First-principles data

When NbMnFe$_{4}$ (space group F-43m) is calculated with r2SCAN meta-GGA, the Drude plasma frequency is 3.04 eV, the rms electron group velocity at E$_{F}$ is 3.24 ×10⁵ m/s, the ρλ is 19.5 ×10⁻¹⁶ Ω m² and the degree of spin polarization of the current is 23 %.
We ran r2SCAN meta-GGA on TaCo (space group Pnma) and found that its interband part of Im ε(ω) at a photon energy of 3 eV is 23 and its interband part of Im ε(ω) at a photon energy of 5 eV is 15.
When MgHf$_{5}$Ir$_{6}$ (space group Immm) is calculated with r2SCAN meta-GGA, the average net Bader charge per Mg atom is 1.61 e, the average net Bader charge per Hf atom is 1.78 e and the average net Bader charge per Ir atom is -1.75 e.
We ran r2SCAN meta-GGA on Ba$_{2}$CaMg$_{3}$Sn$_{4}$ (space group P-4m2) and found that its Drude plasma frequency is 3.65 eV, its rms electron group velocity at E$_{F}$ is 6.88 ×10⁵ m/s, its ρλ is 33.4 ×10⁻¹⁶ Ω m², its min. plasma freq. is 0.47 eV, its largest principal plasma frequency is 4.46 eV and its best-axis ρλ is 22.7 ×10⁻¹⁶ Ω m².
We ran r²SCAN+rVV10 on Na$_{2}$Pu$_{2}$TiSe$_{6}$ (space group C2/m) and found that its magnitude of e²qQ/h at the Ti site is 8.98 MHz and its highest zero-field quadrupole resonance frequency of the Ti nuclei is 1.79 MHz.
When ScAg$_{2}$Ga$_{2}$ (space group R-3m) is calculated with r2SCAN meta-GGA, the Sc-3d N(E$_{F}$) per eV per Sc atom is 0.66, the Ag-4d N(E$_{F}$) per eV per Ag atom is 0.050, the Ga-4s N(E$_{F}$) per eV per Ga atom is 0.044 and the Ga-4p N(E$_{F}$) per eV per Ga atom is 0.27.
We ran r²SCAN+rVV10 on K$_{2}$Se$_{5}$ (space group P2$_{1}$2$_{1}$2$_{1}$) and found that its d$_{NN}$(Se–Se) is 2.34 Å and its shortest K–Se distance is 3.29 Å.
We ran r2SCAN meta-GGA on Zn3Ga2Cr12Se24 (space group I-4m2) and found that its m* of holes parallel to the (001) plane is 4.4 mₑ and its hole effective mass along c is 21 mₑ.